At the PBEsol level, rhombohedral cobalt nickel oxide (CoNiO<sub>3</sub>) (space group R-3) shows a magnetic moment per atom of 0.2 μB per atom.

At the HSEsol level, VCo (space group Pm-3m) shows a magnetic moment per atom of 1.0 μB per atom.

At the mBJ level, SrRuTeO6 (space group P312) (-1.6% uniaxial strain along [0001]) shows a magnetic moment per atom of 0.2 μB per atom.

According to mTASK, tetragonal manganese aluminum telluride (MnAl<sub>2</sub>Te<sub>4</sub>) (space group I-42m) (sheared by +2.25% between the [001] and [110] axes) has a magnetic moment per atom of 0.0 μB per atom.